IrAsTe, film, in (010) orientation,, t ≈ 12 Å, outermost Te atoms replaced with Se | optB88-vdW | calculated Eg 0.78 eV
rhombohedral NiTe (R3m, #160), (11-20) surface plane, 5.2 Å thick layer | PBEsol | calculated Eg 0.00 eV
tetragonal Ni8Sb (I4/mmm, #139), (001) surface plane, 7.2 Å thick layer | HSE06 | calculated Eg 0.00 eV
rhombohedral Ta4Mo3 (R3m, #160), (11-20) surface plane, 9.1 Å thick layer | HSE06 | calculated Eg 0.00 eV